DFT results

Cs4HCl2Br (P2/m) / PET-OMAD-S+D3(BJ) (machine-learned potential) / lowest optical phonon at the zone centre (negative if imaginary) 25.64 cm⁻¹
Sr3PBr3 (Pm-3m) / PET-OMAD-S (machine-learned potential) / lowest optical phonon at the zone centre (negative if imaginary) 26.08 cm⁻¹
Ba2Ag2S2Se (C2/m) / N12 / lowest optical phonon at the zone centre (negative if imaginary) 36.61 cm⁻¹
LaLu3N2Se2F2 (Cm), +0.5% biaxial strain in the (010) plane / DFT-PBEsol / lowest optical phonon at the zone centre (negative if imaginary) 63.50 cm⁻¹ / mean electronic relative permittivity 6.268 / long-wavelength refractive index (mean over directions) 2.504
D03 Fe3Al, -1% biaxial strain in the (001) plane / SevenNet-0 (machine-learned potential) / lowest optical phonon at the zone centre (negative if imaginary) 146.1 cm⁻¹
Sn3Ge2SiN8 (R3m), at 6 GPa / DFT-PBEsol / lowest optical phonon at the zone centre (negative if imaginary) 90.50 cm⁻¹ / mean lattice thermal conductivity at 300 K 26.30 W/(m K) / lattice thermal conductivity across the c axis at 300 K 25.02 W/(m K) / lattice thermal conductivity along the c axis at 300 K 28.85 W/(m K) / mean lattice thermal conductivity at 300 K with a single isotope of each element 27.50 W/(m K)
FeAlGe (P4/nmm) / DFT (LDA) / lowest optical phonon at the zone centre (negative if imaginary) 154.7 cm⁻¹
Ba4O3 (P-43m) / PET-OMat-S+D3(BJ) (machine-learned potential) / lowest optical phonon at the zone centre (negative if imaginary) 76.60 cm⁻¹ / mean lattice thermal conductivity at 300 K 3.556 W/(m K) / mean lattice thermal conductivity at 300 K with a single isotope of each element 3.568 W/(m K)
RbNiBiF6 (P3) / CHGNet 0.3.0 (machine-learned potential) / lowest optical phonon at the zone centre (negative if imaginary) 55.88 cm⁻¹
Zn2SnPbSb4 (I-4) / DFT-r2SCAN / lowest optical phonon at the zone centre (negative if imaginary) 42.75 cm⁻¹
K2TlCl3 (Immm) / DFT-PBEsol / lowest optical phonon at the zone centre (negative if imaginary) 46.40 cm⁻¹ / mean electronic relative permittivity 3.047 / long-wavelength refractive index (mean over directions) 1.746
Hf2TlN (P6_3/mmc) / PET-OMat-S (machine-learned potential) / lowest optical phonon at the zone centre (negative if imaginary) 42.93 cm⁻¹
ZrNbMo (Imma) / SevenNet-0 (machine-learned potential) / lowest optical phonon at the zone centre (negative if imaginary) 18.85 cm⁻¹
ScZr2 (I4/mmm) / vdW-DF2 / lowest optical phonon at the zone centre (negative if imaginary) 78.70 cm⁻¹
Ga5Al3N8 (R3m) / DFT-PBEsol / lowest optical phonon at the zone centre (negative if imaginary) 63.27 cm⁻¹ / mean lattice thermal conductivity at 300 K 108.5 W/(m K) / lattice thermal conductivity across the c axis at 300 K 134.2 W/(m K) / lattice thermal conductivity along the c axis at 300 K 56.95 W/(m K) / mean lattice thermal conductivity at 300 K with a single isotope of each element 122.4 W/(m K)
BaBiO2Br (I4mm), on the lattice of BaBiO2I / DFT-PBEsol / lowest optical phonon at the zone centre (negative if imaginary) 53.64 cm⁻¹ / mean electronic relative permittivity 4.945 / long-wavelength refractive index (mean over directions) 2.224 / birefringence (extraordinary less ordinary index) -0.271